According to r2SCAN+rVV10, a free-standing (011) film of 5 cation layers cut from non-polar orthorhombic (Pbcn) ZrO2 (indexed on a 5.0 × 5.6 × 5.2 Å cell, bare) (remark: not checked against measurements; the Pbcn crystal isn't quite a minimum; it may have no barrier to the lower form; only metastable; the k-mesh can miss a band edge) has an ionization energy averaged over both surfaces of 6.62 eV, an EA (average of both surfaces) of 2.12 eV and a calculated energy gap (counting any surface states) of 4.50 eV.
According to RPBE//rev-vdW-DF2, Al(CH3CH(CH2)CH3)* + H* → Al* + CH3CH(CH3)CH3* on Al/Ir-terminated IrAl(110) (remark: this method puts whole depositions too far uphill) has a reaction energy with each species adsorbed separately of 0.90 eV.
At the DFT-r2SCAN level, an In atom (bonded to 6 O; 3.68 Å from the defect) at an O vacancy (charge +2; the missing O was bonded to 3 In; nearest metals In at 2.2 Å, In at 2.4 Å, In at 2.6 Å, In at 3.2 Å and Zn at 3.3 Å) in In-Zn-O in the amorphous phase (In:Zn at. ratio 2:1) (remark: such values missed their lab check, which had only other elements; a learned potential made the glass) shows a C_Q (e²qQ/h) of ¹¹⁵In of -179 MHz and an EFG tensor asymmetry of 0.49.
At the PBEsol on r2SCAN geometries level, glide on (110) with slip vector 1/2[1-11] in WSi2 (I4/mmm) (2.26 Å between the planes across the cut, both in-plane directions elongated by 2%) (remark: not checked against measurements) shows an unstable stacking fault energy γ_usf with in-plane relaxation also allowed of 1925 mJ/m².